First-principles data

- Li₂BaMg₂Ge₂ (space group R-3m), free holes: r2SCAN+SOC (remark: The undoped crystal's own electrons and holes change the coefficient by 10 μV/K or more up to 10²⁰ per cm³ at 300 K, up to 10²⁰ at 600 K and up to 10²⁰ at 900 K, and the second set's often at heavier doping and lower temperature too. Those values, of which some even have their sign reversed, hang on the overlap, and on giving electrons and holes the same relaxation time. r2SCAN can close a real gap. HSE06 gives these bands no gap) Seebeck coefficient (1e+18 cm⁻³ doping, 600 K) -36 uV/K, Seebeck coefficient (1e+19 cm⁻³ doping, 600 K) -32 uV/K, Seebeck coefficient (1e+20 cm⁻³ doping, 600 K) 11 uV/K, Seebeck coefficient (1e+21 cm⁻³ doping, 600 K) 51 uV/K